Simulation summary

Y7BeIr16O48 [P31m] was studied in r²SCAN (remark: the magnetic order is undecided), where its total magnetic moment per atom equals 0.1 μ_B/atom.
CdAs4 [P21/c] was studied in r²SCAN, where its bulk elastic modulus equals 51 GPa.
Within r²SCAN+rVV10, Mg$_4$PoSe$_3$ [Pmn2$_1$] is found to have a ΔE$_f$ of -1.3 eV/atom.
SnCdRhLi [F$\bar{4}$3m] was studied in r²SCAN+rVV10, where its total magnetic moment per atom equals 0.0 μ_B/atom.
Cd$_2$Ca$_6$As$_2$S$_5$ [R$\bar{3}$m] was studied in r²SCAN+rVV10, where its calculated density equals 3.68 g cm⁻³, its ΔE vs. competing phases equals 35 meV atom⁻¹ and its atomisation energy per atom equals 4.37 eV/atom.
Within HSE06, VAuO$_3$ [Pbcm] is found to have a calculated E$_g$ (direct) of 1.07 eV and a calculated E$_g$ (with SOC) of 0.95 eV.
Within r²SCAN, TaScC [F$\bar{4}$3m] is found to have a bulk elastic modulus of 141 GPa.
MgNa$_2$Cl$_4$ [Imma] was studied in r²SCAN+rVV10, where its calculated density equals 2.09 g cm⁻³, its ΔE vs. competing phases equals 38 meV atom⁻¹ and its atomisation energy per atom equals 3.48 eV/atom.
Within learned potential, on a structure that it relaxed and DFT didn't, the (001) surface of TiRh3Al2 [Cmmm] is found to have a CO adsorption energy E$_{ads}$ by machine-learned force field (MLFF-optimised geometry, not re-optimised with DFT) of -0.99 eV.
Within r²SCAN, RuMg$_2$O$_4$ [P4$_1$22] is found to have a rigidity modulus of 67 GPa and a Young's modulus of elasticity of 177 GPa.
The (11-20) surface of YZrRe3Os [R3m] was studied in r²SCAN, where its work function Φ equals 3.8 eV.
Nb$_8$Ba$_5$KCsO$_{26}$ [Imm2] was studied in r²SCAN, where its calculated density equals 5.35 g cm⁻³ and its atomisation energy per atom equals 6.39 eV/atom.